First-principles data

crystal & system & functional & remark & result \\
\hline
amorphous SiO₂ with a methylated surface, used as a model of SiOCH, having 2.8 Si-CH₃ and 1.4 OH per square nanometer & reaction O-[C3H9Si]* + RuCp2 → O-Ru(C5H5)* + [C3H9Si]C5H5 (RuCp2 = bis(cyclopentadienyl)ruthenium) at a full inhibitor layer of (dimethylamino)trimethylsilane (bound by SiMe3(NMe2) + H* → SiC3H9* + C2H7N; 0.7 per nm²), in-plane cell area 1.45 nm², pressure of the gas 10 Pa & transition-state theory on ωB97M-V//r²SCAN+rVV10 & not checked against measurements; a higher saddle may lie on the way; from a constrained structure, not a true saddle; one patch of a glass that a learned potential made; the slab may have a lower form; with estimated vibrations & log10 of the net rate per site in s⁻¹, ignoring competing reactions (150 °C) -36.5; log10 of the net rate per site in s⁻¹, ignoring competing reactions (250 °C) -29.4; log10 of the net rate per site in s⁻¹, ignoring competing reactions (350 °C) -24.7 \\
amorphous Si3N4 with 4.3 NH2 and 4.3 NH per nm², carrying the product of N-H* + Ru(EtCp)2 → N-Ru(EtCp)* + EtCpH & reaction Ru(EtCp)* + H2 → RuH* + EtCpH, in-plane cell area 1.16 nm², pressure of the gas 10 Pa & transition-state theory on HSE06-D3(BJ)//r²SCAN+rVV10 & not checked against measurements; a structure isn't fully relaxed; its edge-sharing tetrahedra may be unusually reactive; one patch of a glass that a learned potential made; the precursor's own reaction is doubtful; the product can fall back, so it assumes a further step that takes 1 s; the slab has a lower form; with estimated vibrations & log10 of the net rate per site in s⁻¹, ignoring competing reactions (150 °C) -20.5; log10 of the net rate per site in s⁻¹, ignoring competing reactions (250 °C) -18.8; log10 of the net rate per site in s⁻¹, ignoring competing reactions (350 °C) -16.8; log10 of the net rate per site in s⁻¹, ignoring competing reactions (450 °C) -13.5 \\